First-principles data

Q: What does r2SCAN give for HfZnIn$_2$ (P4/mmm) (remark: metallic, and in good metals electrons carry most of the heat)?
A: The ratio of bulk modulus to shear modulus is 1.80, the longitudinal acoustic velocity is 4.10 km/s, the transverse elastic wave velocity v$_t$ is 2.31 km/s, the v$_m$ is 2.57 km/s, the Θ$_D$ is 284 K and the minimum lattice thermal conductivity κ$_{min}$ is 0.67 W m⁻¹ K⁻¹.

Q: What does r2SCAN+rVV10 give for Ag2HgSnSeS3 (Cm)?
A: The elastic stiffness constant C$_{46}$ is 0.4 GPa.

Q: What does r2SCAN give for Mg$_2$Ag$_3$Ga$_4$ (C2/m)?
A: The d$_{NN}$(Ag–Ga) is 2.85 Å and the d$_{NN}$(Mg–Ag) is 2.86 Å.

Q: What does r2SCAN give for TlCr$_3$Se$_5$ (C2/m)?
A: The electron effective mass m$_e$* along the b direction is 0.59 m_0, the electron eff. mass (12° off the (100) normal) is 1.2 m_0 and the effective mass m$_n$* for electrons 12° away from the c axis is 7.3 m_0.

Task: estimate the r2SCAN+rVV10 result for Ag$_2$MgInSe$_4$ (I-4).
Answer: ρ × λ (worst axis) 32.4 ×10⁻¹⁶ Ω m²

Task: estimate the r2SCAN result for YPdPtIn (P-6m2).
Answer: Fermi-level density of states 0.57 per eV per atom

Task: estimate the r2SCAN result for Ta$_3$Sb (P4/mmm).
Answer: perceptual lightness L* 78, a* coordinate in CIELAB color space 0.00, b* 3 and CIELAB chroma C* 3

Q: What does r2SCAN give for ordered ZnGa$_{4.5}$Al$_{0.5}$ (P4/mmm)?
A: The absorptive part of the interband relative permittivity at 0.5 eV is 137, the absorptive part of the interband relative permittivity at 0.75 eV is 64, the absorptive part of the interband relative permittivity at 1 eV is 38, the absorptive part of the interband relative permittivity at 1.25 eV is 25, the absorptive part of the interband relative permittivity at 1.5 eV is 20 and the absorptive part of the interband relative permittivity at 2 eV is 18.

Q: What does r2SCAN give for AgInP2O7 (P21/c)?
A: The P 3p orbital occupancy per atom is 1.1, the centre of gravity of the occupied P 3p states with respect to the top of the valence band is -5.96 eV, the O 2p orbital occupancy per atom is 5.0 and the centre of gravity of the occupied O 2p states with respect to the top of the valence band is -3.61 eV.

Q: What does r2SCAN give for Hf$_6$NbZn$_5$ (Immm)?
A: The optical dielectric constant (real part, 633 nm) is 5.0 and the optical dielectric constant (imaginary part, 633 nm) is 23.

Q: What does r2SCAN give for Mg$_3$RhSn$_2$ (Immm)?
A: The λ at the reflectance dip is 410 nm and the reflectance at the dip is 43 %.

Task: estimate the r2SCAN result for HfZr$_5$ (P6/mmm).
Answer: average volume of hafnium atoms by Bader partitioning 22.0 Å^3 and average volume of zirconium atoms by Bader partitioning 23.1 Å^3

Task: estimate the r2SCAN result for the 155Gd Mössbauer spectrum of Gd$_2$Si$_4$CN$_6$ (P2$_1$/c).
Answer: mean IS (vs. SmPd$_3$ source) 0.48 mm/s

Q: What does r2SCAN give for RbAu(IO$_3$)$_4$ (C2)?
A: The ratio of bulk modulus to shear modulus is 1.45, the longitudinal acoustic velocity is 2.72 km/s, the transverse elastic wave velocity v$_t$ is 1.63 km/s, the v$_m$ is 1.81 km/s, the Θ$_D$ is 210 K and the minimum lattice thermal conductivity κ$_{min}$ is 0.51 W m⁻¹ K⁻¹.

Q: What does r2SCAN give for YAg3Zn2 (P63/mmc)?
A: The perceptual lightness L* is 87, the a* coordinate in CIELAB color space is 1, the b* is 12 and the CIELAB chroma C* is 12.

Task: estimate the r2SCAN+rVV10 result for Ba$_2$ZnHfTe$_5$ (Cmc2$_1$).
Answer: E_above_hull 29 meV atom⁻¹, cohesive energy (E$_{coh}$) 4.17 eV per atom, mass density 6.32 g/cm³ and ΔE$_f$ with SOC -1.350 eV per atom